Simulation summary

We ran r2SCAN on La6NbNi (P63/mmc) and found that its largest atomic moment is 0.97 μB, its magnetisation is 0.00 T, its size of the spin polarisation at Fermi level is 0.00 % and its lead of parallel spins over the best other order is -7 meV per magnetic atom.